Simulation summary

We ran LDA on gallium(II) sulfide (C2/m, monoclinic) and found that its calculated band gap is 1.65 eV. As measured, GaS (phase not stated) has a band gap of 2.5 eV (indirect, bulk).